Calculated properties

With r²SCAN ΔSCF on r²SCAN+rVV10 geometries, we obtain for an S atom (bonded to H and C, and to Ti of the surface) of intact adsorbed HexSH on surface-hydroxylated anatase TiO₂(001) (4.7 OH_t/nm²) (areal coverage of 0.78 per square nanometer) (remark: its lab check passed, but had no case like this; the real surface's full reconstruction is left out) a core-level S 2p3/2 binding energy (from the vacuum level of the adsorbate-free surface, calibrated to one measured line) of 168.96 eV. With PBEsol ΔSCF on r²SCAN+rVV10 geometries, we obtain for an S atom (in F4S, which has no bond to the surface; bonded to 4 F) of reacted SF6 (split into F4S (with no bond to the surface) and 2 × F (on Si)) on fluorine-passivated Si(100)-2×1 surface with a single F on every dimer atom (areal coverage of 0.85 per square nanometer) (remark: its lab check passed, but had no case like this; other products may be lower; less sure, as electrons probably drifted into a level that the hole pulls down; a charge-transfer final state, so the main line may lie higher) a core-level S 2p3/2 binding energy (from the vacuum level of the adsorbate-free surface, calibrated to one measured line) of 175.16 eV. Calculations on an S atom (in SH; bonded to H, and to Ga of the surface; accepting an H bond from O) of the adsorbed product of the step OH* + H2S → SH* + H2O on hydroxylated (010) surface of β-Ga₂O₃ with OH densities of 5.8 nm⁻² (terminal) and 5.8 nm⁻² (bridging) (areal coverage of 0.73 per square nanometer) with PBEsol ΔSCF on r²SCAN+rVV10 geometries (remark: its lab check passed, but had no case like this; the product may have lower forms) yield a core-level S 2p3/2 binding energy (from the vacuum level of the adsorbate-free surface, calibrated to one measured line) of 167.25 eV.